- TaPt3 in Pm-3m, +2% biaxial strain in the (110) plane: optB88-vdW N(E) within ~0.2 eV of E_F 1.277 states/eV per atom, mean Fermi speed 2.459 10⁵ m/s
- Ga2Pt2ScIn in P-3m1: DFT (PBEsol) N(E) within ~0.2 eV of E_F 0.452 states/eV per atom
- CdFe2Mn in P4/mmm: hybrid DFT (HSE06) N(E) within ~0.2 eV of E_F 0.452 states/eV per atom, spin polarization near the Fermi level -47.99 %, maximum site-projected spin moment 4.140 μ_B
- Mn4OsGe in Cmmm: hybrid DFT (HSE06) N(E) within ~0.2 eV of E_F 0.415 states/eV per atom, spin polarization near the Fermi level -27.89 %, maximum site-projected spin moment 4.283 μ_B
- AuIr3Y4 in P4/mmm, +1% uniaxial strain along [100]: TM (remark: doubtful) N(E) within ~0.2 eV of E_F 0.453 states/eV per atom
- NbV2Si6 in C222, on the lattice of NbV2Ge6: SOGGA N(E) within ~0.2 eV of E_F 0.537 states/eV per atom
- MoWNbSe6 in Cm: optB88-vdW N(E) within ~0.2 eV of E_F 0.422 states/eV per atom
- Ga8W in I4/mmm: HSEsol N(E) within ~0.2 eV of E_F 0.392 states/eV per atom
- Ir8Ga in I4/mmm: DFT (r2SCAN) N(E) within ~0.2 eV of E_F 1.070 states/eV per atom
- SrAg2Si2 in I4/mmm, -1% biaxial strain in the (001) plane: r²SCAN+D3(BJ) N(E) within ~0.2 eV of E_F 0.276 states/eV per atom
- Pb2Al4PtSc2 in I4/mmm: WC N(E) within ~0.2 eV of E_F 0.400 states/eV per atom
- AlCo2Ta2 in P4/mbm, +1.5% biaxial strain in the (001) plane: DFT-LDA (remark: doubtful: the k-mesh, or the interpolation on it, may be too coarse) N(E) within ~0.2 eV of E_F 0.628 states/eV per atom
- Mo3Nb3SiGe in R3: DFT (PBEsol) N(E) within ~0.2 eV of E_F 0.380 states/eV per atom, G_Hill 120.6 GPa, modulus of elasticity (Hill average) 307.7 GPa, elastic stiffness constant C11 385.0 GPa, elastic stiffness constant C12 145.2 GPa, elastic stiffness constant C13 155.8 GPa
- HfPdNiAl in F-43m, on the lattice of HfPdAuAl: hybrid DFT (HSE06) N(E) within ~0.2 eV of E_F 0.513 states/eV per atom, spin polarization near the Fermi level 2.57 %, maximum site-projected spin moment 0.273 μ_B
- NpAsS in P4/nmm, +1.5% biaxial strain in the (001) plane, other dimensions held: r²SCAN+SOC N(E) within ~0.2 eV of E_F 0.653 states/eV per atom, maximum site-projected spin moment 3.549 μ_B, highest atom-resolved orbital moment m_L in absolute value 1.432 μ_B
- WTa5 in P-3m1: DFT (PBEsol) N(E) within ~0.2 eV of E_F 1.120 states/eV per atom